Computed values

Compound, Space group, Case, Theory, Remark, Lattice contribution to the thermal conductivity at 200 K [W m-1 K-1], Lattice contribution to the thermal conductivity at 400 K [W m-1 K-1], Lattice contribution to the thermal conductivity at 600 K [W m-1 K-1]
cubic diamond (C), -, "Y substitutional, [defect] = 1×10²⁰ cm⁻³, q = -1, ignoring scattering from mobile carriers", HSE06 (partly with r2SCAN force constants) + T-matrix and Boltzmann transport, "the same calculation in r2SCAN missed its lab check on dopants that give free carriers; from a small supercell, whose images affect the defect strongly", 476, 413, 388
zinc blende Ge0.5Si0.5, -, "Ge-site Au, ordered structure, -1 charge state, defect concentration 1×10²⁰ cm⁻³, electron-phonon scattering neglected", r2SCAN + T-matrix and Boltzmann transport, "this method missed its lab check on dopants that give free carriers; rough, as its electronic state depends on the k-points; the real, disordered material conducts heat much less well; sensitive to a small gap between the defect's levels", 35.2, 23.0, 18.2
wurtzite AlN, -, "Mn interstitial, +1 charge state, 1 × 10²⁰ defects per cm³, excluding scattering by free carriers, isotropic average", r2SCAN + T-matrix and Boltzmann transport, this method missed its lab check on dopants that give free carriers; the defect's scattering is probably a little low, 275, 139, 95.6
monoclinic HfO2, P2_1/c, "H interstitial, -1 charge state, 1 × 10²⁰ defects per cm³, excluding scattering by free carriers, isotropic average", HSE06 (partly with r2SCAN force constants) + T-matrix and Boltzmann transport, the same calculation in r2SCAN missed its lab check on dopants that give free carriers; the defect's scattering is probably a little low; the host's anharmonic force constants fit less well than usual, 17.2, 8.59, 5.94